KCaBi (P4/nmm, No. 129), start: r²SCAN / GW (G0W0@r2SCAN) / calculated band gap 1.92 eV
Al3RhO6 (R-3, No. 148) / HSE06 / calculated band gap 3.80 eV